Simulation summary

Calculations on Y:ZrO2 (polar Pca2_1, 12.5% cation substitution, adjacent cation planes ⊥ a filled in sequence, compensating vacancies on 3.12% of O sites) (Zr28Y4O62 cell at zero stress, coherent polarization reversal via the tetragonal structure) with DFT-r2SCAN (remark: the polar phase is strongly distorted; includes an atom's hop to another site) yield a half the switched polarization along c of 30.1 μC/cm².